According to r2SCAN on r2SCAN+rVV10 geometries, one Ar atom in Zr₂Al₂O₇ in the amorphous state (at one cell's bottleneck, in a ring of 6 Zr and 6 O atoms, centred 1.05 Å from the nearest atom of the undisturbed glass, closest contact Ar to O 2.49 Å) (remark: not checked against measurements; a learned potential made the glass; bonds of the glass change; one of the path's saddles is unconfirmed, so the barrier may be too low; a lower path may be missing) has a barrier to permeation (highest point of the easiest path through the glass, relative to the free gas) of 7.18 eV and a barrier to diffusion (highest point of the easiest path through the glass, relative to the lowest site) of 4.75 eV. According to rev-vdW-DF2 on r2SCAN+rVV10 geometries, one Ar atom in GeO₂ in the amorphous state (at one cell's bottleneck, in a ring of 7 Ge and 7 O atoms, centred 2.36 Å from the nearest atom of the undisturbed glass, closest contact Ar to O 2.77 Å) (remark: not checked against measurements; a learned potential made the glass) has a barrier to permeation (highest point of the easiest path through the glass, relative to the free gas) of 0.69 eV and a barrier to diffusion (highest point of the easiest path through the glass, relative to the lowest site) of 0.90 eV. At the PBE0-D3(BJ) on r2SCAN+rVV10 geometries level, one N2 molecule in MgSiO₃ in the amorphous state (at one cell's bottleneck, in a ring of 2 Mg, 4 Si and 6 O atoms, centred 1.88 Å from the nearest atom of the undisturbed glass, closest contact N to O 2.25 Å) (remark: not checked against measurements; a learned potential made the glass; a lower path may be missing) shows a barrier to permeation (highest point of the easiest path through the glass, relative to the free gas) of 3.06 eV and a barrier to diffusion (highest point of the easiest path through the glass, relative to the lowest site) of 2.61 eV.